Computed values

Compound & Theory & Result \\
\hline
KTbS$_{2}$(0001)/hexagonal MoTe$_{2}$(0001) & r²SCAN+rVV10 & work per unit area to separate the interface into two free surfaces 0.212 J m-2; shortest interfacial contact distance 3.45 angstrom; interface dipole (ID) -1.88 eV \\
Fm-3m HfC(100) on Pmc21 ScAlN2(110) [wurtzite (10-10)], fit 2 & r²SCAN+rVV10 & shortest interfacial contact distance 2.17 angstrom; interface dipole (ID) 0.844 eV \\
TbZn(110)/TiN(100) & r²SCAN+rVV10 & work per unit area to separate the interface into two free surfaces 2.00 J m-2; shortest interfacial contact distance 2.19 angstrom; work function difference (TbZn minus TiN) 0.830 eV \\
V$_{2}$AlC(10$\bar{1}$0)/MgAg(110) & r²SCAN+rVV10 & work per unit area to separate the interface into two free surfaces 1.70 J m-2; shortest interfacial contact distance 2.31 angstrom; work function difference (V$_{2}$AlC minus MgAg) 0.211 eV \\